Calculated properties

Ir3 Ru1 Si4 Y2 in P-4m2, no. 115, substitutional Sn impurity at the Si site (site 2 of 3), substitution level 1/16 by hybrid DFT (HSE06) => ΔE<sub>sub</sub> 1.62 eV
Al3 Ca3 Ge2 Pd1 in P31m, no. 157, substitutional As impurity at the Ge site, substitution level 1/6 by vdW-DF-cx (remark: doubtful: it includes the strain energy of another functional's geometry) => ΔE<sub>sub</sub> -0.93 eV
Cs4CdZnPb2 in C2/m, Ag substituting for Cd, 1 in 4 by BEEF-vdW (remark: doubtful: it includes the strain energy of another functional's geometry) => ΔE<sub>sub</sub> 0.51 eV
Cd1 Se3 Zn2 in I-4m2, no. 119, substitutional Al impurity at the Cd site, substitution level 1/5 by r2SCAN+D3(BJ)-ATM => ΔE<sub>sub</sub> 0.88 eV
Nb3 Ni1 in Pm-3n, no. 223, substitutional Cu impurity at the Ni site, substitution level 1/8 by DFT (r2SCAN) => ΔE<sub>sub</sub> 0.52 eV
Sn3Ge5Se2Te6 in Cm, Sb substituting for Te (site 1 of 6), 1 in 18 by hybrid DFT (HSE06) (remark: doubtful: it includes the strain energy of another functional's geometry) => ΔE<sub>sub</sub> 0.81 eV
Cd1 Mg1 O4 Zn2 in Pmm2, no. 25, substitutional Al impurity at the Zn site, substitution level 1/8 by vdW-DF-C09 (remark: doubtful: it includes the strain energy of another functional's geometry) => ΔE<sub>sub</sub> -3.07 eV
Al1 Hf3 N1 in Cmcm, no. 63, substitutional Cd impurity at the Al site, substitution level 1/6 by hybrid DFT (HSE06) (remark: doubtful: it includes the strain energy of another functional's geometry) => ΔE<sub>sub</sub> 1.18 eV
Be1 Cu2 Si1 Te4 in I-42m, no. 121, substitutional Zn impurity at the Cu site, substitution level 1/8 by PET-OMat-S+D3(BJ) (machine-learned potential) => ΔE<sub>sub</sub> -0.03 eV
Ca3 Li1 O6 Sb1 in R-3c, no. 167, substitutional Na impurity at the Ca site, substitution level 1/12 by MACE-MPA-0+D3(BJ) (machine-learned potential) => ΔE<sub>sub</sub> 3.23 eV
Se5 Sn1 Te5 Zr4 in P3m1, no. 156, substitutional Bi impurity at the Te site (site 5 of 5), substitution level 1/15 by optB86b-vdW (remark: doubtful: it includes the strain energy of another functional's geometry) => ΔE<sub>sub</sub> 1.57 eV
Ta<sub>2</sub>Si (ditantalum silicide) in I4/mcm, no. 140, substitutional Sn impurity at the Si site, substitution level 1/8 by r2SCAN+SOC => ΔE<sub>sub</sub> 3.13 eV